{"compound": "Y2MgAg6", "space_group": "C2/m", "method": "r²SCAN", "atomic volume [Å^3/atom]": 20.4}